First-principles data

At the r2SCAN level, TaNb2B6 (space group R-3m) shows a volume of 9.2 Å³ per atom. At the LDA level, trigonal ordered In<sub>0.75</sub>Al<sub>0.25</sub>P<sub>0.25</sub>Sb<sub>0.75</sub> (space group P3m1, #156) shows a volume of 30.1 Å³ per atom.